Computed values

F segregated at the Σ9 (114)[1$\bar{1}$0] symmetric tilt grain boundary in bcc Mo (0.84 nm² per solute atom) was studied in r2SCAN (remark: not checked against measurements), where its solute energy at the most stable free-surface site on either side of the fracture, relative to substitutional solution in bulk Mo (negative = segregates) equals -5.80 eV.